{"formula": "ε-Cu3Sb", "sg": "Pmmn", "xc": "r2SCAN", "L* (CIELAB colour)": 84, "CIELAB a*": -1, "yellowness (b*)": 1, "colour coordinate C* (CIELAB)": 1}
{"formula": "orthorhombic Ta14NbW", "sg": "Cmmm", "xc": "r2SCAN", "L* (CIELAB colour)": 70, "CIELAB a*": 7, "yellowness (b*)": -3, "colour coordinate C* (CIELAB)": 7}
{"formula": "tetragonal MoFe2GaN", "sg": "P4/mmm", "xc": "r2SCAN", "L* (CIELAB colour)": 78, "CIELAB a*": 2, "yellowness (b*)": 0.00, "colour coordinate C* (CIELAB)": 2}
{"formula": "Sc2PdZn", "sg": "P4/mmm", "xc": "r2SCAN", "L* (CIELAB colour)": 72, "CIELAB a*": 4, "yellowness (b*)": 8, "colour coordinate C* (CIELAB)": 9}
{"formula": "tetragonal Rh5Zn", "sg": "P4/mmm", "xc": "r2SCAN", "L* (CIELAB colour)": 90, "CIELAB a*": 0.00, "yellowness (b*)": 3, "colour coordinate C* (CIELAB)": 3}
{"formula": "CaZrIr4Si4", "sg": "P4/mmm", "xc": "r2SCAN", "L* (CIELAB colour)": 75, "CIELAB a*": -1, "yellowness (b*)": 6, "colour coordinate C* (CIELAB)": 6}
{"formula": "tetragonal BaAu4In3", "sg": "P4/mmm", "xc": "r2SCAN", "L* (CIELAB colour)": 89, "CIELAB a*": 1, "yellowness (b*)": 0.00, "colour coordinate C* (CIELAB)": 1}
{"formula": "Ag8Au2Sn", "sg": "C2/m", "xc": "r2SCAN", "L* (CIELAB colour)": 91, "CIELAB a*": -2, "yellowness (b*)": 10, "colour coordinate C* (CIELAB)": 11}